DFT results

| crystal | symmetry | functional | magnetization M [μ_B/atom] |
|---|---|---|---|
| Ca$_2$CrHf$_4$V$_2$Si$_3$O$_{24}$ | C2, monoclinic | r²SCAN | 0.00 |
| CaNb$_4$O$_8$ | Cm, monoclinic | r²SCAN | 0.00 |